First-principles data

compound & space group & case & theory & remark & result \\
\hline
anti-ThCr2Si2-type La$_2$BiO$_2$ & - & DFT-r2SCAN optimised crystal structure & r2SCAN+SOC + Boltzmann transport with a constant relaxation time & the same calculation in r2SCAN missed its lab check on Hall coefficients for a constant mean free path; so anisotropic that a polycrystal's value can lie far from the mean; numerically unsure, as it hardly conducts in one direction & weak-field ordinary Hall coefficient at 295 K with the magnetic field along the a axis 13.9 ×10⁻¹⁰ m³/C; weak-field ordinary Hall constant at 295 K for a c-axis field (positive if hole-like) -2.49 ×10⁻¹⁰ m³/C; ordinary Hall coefficient R$_0$ in the weak-field limit at 295 K, averaged over directions (negative for electron-like carriers) 8.46 ×10⁻¹⁰ m³/C \\
MgOs$_3$B$_4$ & Cmcm & r2SCAN-optimized geometry with lattice parameters a < c < b & LAK + Boltzmann transport with a constant relaxation time & the same calculation in r2SCAN missed its lab check on Hall coefficients for a constant mean free path; so anisotropic that a polycrystal's value can lie far from the mean & weak-field ordinary Hall coefficient at 295 K with the magnetic field along the a axis -3.18 ×10⁻¹⁰ m³/C; ordinary Hall coefficient R$_0$ at 295 K in a weak field parallel to b (negative for electron-like carriers) 1.75 ×10⁻¹⁰ m³/C; weak-field ordinary Hall constant at 295 K for a c-axis field (positive if hole-like) -3.56 ×10⁻¹⁰ m³/C; ordinary Hall coefficient R$_0$ in the weak-field limit at 295 K, averaged over directions (negative for electron-like carriers) -1.67 ×10⁻¹⁰ m³/C \\
V$_2$Al$_5$Ge$_5$ & Cmcm & r2SCAN-optimized geometry with lattice parameters a < c < b & PBEsol + Boltzmann transport with a constant mean free path & the same calculation in r2SCAN missed its lab check; the mean Hall coefficient's sign depends on the scattering that is assumed & weak-field ordinary Hall coefficient at 295 K with the magnetic field along the a axis 0.808 ×10⁻¹⁰ m³/C; ordinary Hall coefficient R$_0$ at 295 K in a weak field parallel to b (negative for electron-like carriers) -4.88 ×10⁻¹⁰ m³/C; weak-field ordinary Hall constant at 295 K for a c-axis field (positive if hole-like) 3.10 ×10⁻¹⁰ m³/C; ordinary Hall coefficient R$_0$ in the weak-field limit at 295 K, averaged over directions (negative for electron-like carriers) -0.324 ×10⁻¹⁰ m³/C \\
MgIn$_3$ & Pm$\bar{3}$m & - & PBEsol + Boltzmann transport with electron-phonon scattering & the same calculation in r2SCAN missed its lab check on Hall coefficients for a constant mean free path; may not be converged; the functionals disagree on the Hall coefficient's sign & ordinary Hall coefficient R$_0$ in the weak-field limit at 295 K (negative for electron-like carriers) 0.041 ×10⁻¹⁰ m³/C \\